Hacac adsorbed on Ir(211) (Hacac: acetylacetone (enol)) was studied in rev-vdW-DF2, where its shortest bond from adsorbate C to surface Ir equals 2.17 Å, its shortest bond from adsorbate O to surface Ir equals 2.08 Å, its longest C-C bond length within the adsorbate equals 1.50 Å and its C-O bond length within the adsorbate equals 1.35 Å.